Calculated properties

Formula; Symmetry; System; Functional; Remark; Result
bixbyite In₂O₃; Ia-3; Oᵢ–Hᵢ, total spin moment of 0 μB in the +1 charge state and 1 μB in the 0 charge state, with a metastable structure in the +1 charge state; HISS; "one charge is never the lowest (negative U); this method missed its lab check"; "transition level above valence band (+1/0) 2.24 eV; transition level below conduction band (+1/0) 1.31 eV"
MgAl₂O₄ spinel; Fd-3m; Pdᵢ defect; r2SCAN with HSE06 band edges; "a lower state may be missing; less sure for a partly filled d or f shell; an unsure finite-size correction; the host's gap may be too narrow"; "transition level above valence band (+3/+2) 1.92 eV; transition level below conduction band (+3/+2) 5.26 eV"
interstitial Pb in OSG (SiCOH) (a quarter of bridging linkages CH₂); -; averaged over the lowest-energy site in each cell; PBEsol on r2SCAN geometries; "not checked against measurements; the glass is a bond-switching model"; "transition level above valence band (+2/+1) 1.62 eV; transition level above valence band (+1/0) 2.19 eV"
ferroelectric LiNbO₃; -; Cd_Nb defect; DD-RSH-CAM; "an unsure finite-size correction; a charge may not be stable"; "transition level above valence band (-3/-5) 5.65 eV; transition level below conduction band (-3/-5) 0.54 eV"
Sb on S's site in free-standing monolayer 1T-ZrS2; -; -; dielectric-dependent range-separated hybrid r2SCAN; such values missed their lab check; "transition level above valence band (0/-1) 1.77 eV; transition level below conduction band (0/-1) 1.09 eV; transition level relative to the vacuum level (0/-1) -5.74 eV"
cubic Cu₂O; Pn-3m; Hᵢ–Zn_Cu, lowest formation energy configuration for each q; hybrid DFT (HSE06); "one charge would lose its carrier to a band; not checked against measurements"; "transition level above valence band (0/-1) 2.14 eV; pressure coefficient of the transition level's height above the valence band (0/-1) -46 meV/GPa; pressure coefficient of the transition level's depth below the conduction band (0/-1) 69 meV/GPa"
β-Si3N4; P63/m; Ti on Si's site next to interstitial H, net spin 0 μB at charge +1 and 1 μB at charge 0, in a metastable form at charge 0; hybrid DFT (HSE06); -; "transition level above valence band (+1/0) 2.78 eV; transition level below conduction band (+1/0) 2.99 eV"
excess In atom in non-crystalline HfO₂; -; averaged over the lowest-energy site in each cell; DD-PBE0 on r2SCAN geometries; "not checked against measurements; a learned potential made the glass"; transition level above valence band (+3/+1) 3.52 eV
cubic ordered In₀.₂₅Al₀.₇₅As; P-43m; Nb_In defect, ordered phase of the alloy; hybrid DFT (HSE06); "less sure for a partly filled d or f shell; a charge may not be stable"; "transition level above valence band (+2/+1) 0.09 eV; transition level below conduction band (+2/+1) 2.06 eV; transition level above valence band (0/-1) 2.09 eV; transition level below conduction band (0/-1) 0.06 eV"
cubic C; Fd-3m; W_C defect, net magnetization 0 μB (q = -2), 1 μB (q = -3); DFT (r2SCAN); "an unsure charge correction; one charge would lose its carrier to a band; this method missed its lab check"; "transition level above valence band (-2/-3) 4.68 eV; transition level below conduction band (-2/-3) -0.32 eV"
rock-salt PbS; -; Cᵢ defect; r2SCAN+rVV10 with HSE06 band edges; "a lower state may be missing; spin-orbit coupling matters here, and is left out; this method missed its lab check"; "transition level above valence band (+1/0) 0.25 eV; transition level below conduction band (+1/0) 0.55 eV; transition level above valence band (0/-1) 0.68 eV; transition level below conduction band (0/-1) 0.13 eV"
Mg3CdTe4; P-43m; interstitial P, an ordered alloy; hybrid DFT (HSE06); "a lower state may be missing; the guest may have taken a host atom's site; spin-orbit coupling matters here, and is left out; a charge may not be stable; the host's gap may be too narrow; this method missed its lab check"; "transition level above valence band (+3/+1) 0.25 eV; transition level below conduction band (+3/+1) 2.50 eV"
free-standing 2H-MoSe₂ monolayer with one Mo atom replaced by vanadium and one H atom adsorbed beside it; -; -; dielectric-dependent range-separated hybrid r2SCAN; "the same atoms are lower as another defect; a charge is only barely stable; such values missed their lab check"; "transition level above valence band (+1/0) 0.11 eV; transition level below conduction band (+1/0) 2.33 eV; transition level relative to the vacuum level (+1/0) -5.88 eV"
wurtzite CdSe; P63mc; interstitial K; HSE06 + a hydrogenic model with r2SCAN's band mass; "a lower state may be missing; spin-orbit coupling matters here, and is left out; this method missed its lab check"; "transition level above valence band (+1/0) 1.57 eV; transition level below conduction band (+1/0) 0.02 eV"
isolated bromine adatom on an unsupported 2H-MoTe₂ monolayer; -; -; rev-vdW-DF2; such values missed their lab check; "transition level above valence band (+1/0) 0.04 eV; transition level below conduction band (+1/0) 1.07 eV; transition level relative to the vacuum level (+1/0) -5.04 eV; transition level above valence band (0/-1) 0.41 eV; transition level below conduction band (0/-1) 0.70 eV; transition level relative to the vacuum level (0/-1) -4.67 eV"
cubic BAs; F-43m; Hᵢ defect, total spin moment of 1 μB in the 0 charge state and 0 μB in the -1 charge state, with a metastable structure in the -1 charge state; HISS; this method missed its lab check; "transition level above valence band (0/-1) 1.79 eV; transition level below conduction band (0/-1) 0.36 eV"
cubic Sc₂O₃; -; Auᵢ defect; hybrid DFT (HSE06); "a lower state may be missing; spin-orbit coupling matters here, and is left out; less sure for a partly filled d or f shell; a charge may not be stable; the host's gap may be too narrow; this method missed its lab check"; "transition level above valence band (+4/+3) 0.51 eV; transition level below conduction band (+4/+3) 5.20 eV"
beta-Ga₂O₃; -; Au_Ga defect, Ga site, CN = 6 (O), d_avg = 2.00 Å, M = 0 μB (q = +2), 1 μB (q = +1); DFT (r2SCAN); this method missed its lab check; "transition level above valence band (+2/+1) 0.67 eV; transition level below conduction band (+2/+1) 2.35 eV"
stibnite Sb₂S₃; Pnma; Siᵢ defect; DD-RSH-CAM; "a lower state may be missing; this method missed its lab check"; "transition level above valence band (+4/+2) 0.84 eV; transition level below conduction band (+4/+2) 0.98 eV; transition level above valence band (+2/0) 1.46 eV; transition level below conduction band (+2/0) 0.35 eV"
InGaZnO4; P2/m; N on O's site next to Zn on Ga's site, with its cations ordered, on the O site with 2 Ga + 2 Zn neighbours at a mean 1.99 Å, net spin 2 μB at charge +2 and 1 μB at charge +1, in a metastable form at charge +2; hybrid DFT (HSE06); one charge is never the lowest (negative U); "transition level above valence band (+2/+1) 1.12 eV; transition level below conduction band (+2/+1) 1.90 eV"
alpha-quartz GeO₂; P3₁21; Pb_Ge defect; G0W0 from r2SCAN + r2SCAN relaxation energies; "spin-orbit coupling matters here, and is left out; the host's gap may be too narrow; not converged with the cell's size; not checked against measurements"; transition level above valence band (0/-2) 4.78 eV
cubic ordered Ga₀.₂₅Al₀.₇₅P; P-43m; Bi_Ga defect, ordered phase of the alloy; hybrid DFT (HSE06); spin-orbit coupling matters here, and is left out; "transition level above valence band (+2/+1) 0.65 eV; transition level below conduction band (+2/+1) 1.66 eV; transition level above valence band (+1/0) 1.19 eV; transition level below conduction band (+1/0) 1.11 eV"
Ag interstitial in hydrogenated amorphous silicon carbonitride (a-SiCN:H, 21 at.% H); -; averaged over the lowest-energy site in each cell; r2SCAN+rVV10 on r2SCAN geometries; "not checked against measurements; the glass is a bond-switching model; charge or spin leaves the guest in some cells; the guest binds to a flaw of the glass in some cells"; transition level above valence band (+1/0) 1.34 eV
tetragonal ordered Ga₀.₅Al₀.₅Sb; P-4m2; Ge_Ga defect, ordered phase of the alloy; hybrid DFT (HSE06); "not converged with the cell's size; spin-orbit coupling matters here, and is left out; this method missed its lab check"; "transition level above valence band (+1/0) 1.06 eV; transition level below conduction band (+1/0) 0.03 eV"